DFT results

Crystal  System  Theory  Remark  Quadrupole interaction constant C_Q of the ⁷¹Ga nucleus [MHz]  Asymmetry parameter of the nuclear quadrupole interaction
amorphous InGaZnO4  Ga atom (bonded to 4 O; 3.08 Å from the defect) at interstitial H (charge -1; as a hydroxyl; nearest metals Zn at 2.2 Å, Ga at 2.4 Å, Ga at 2.6 Å, In at 2.7 Å and Ga at 3.1 Å)  r²SCAN  such values missed their lab check; a learned potential made the glass; the structure isn't a minimum in HSE06; metals trap two of the electrons, and in HSE06 such forms are almost never as stable as charge +1; includes a lasting rearrangement of the glass  -15.3  0.69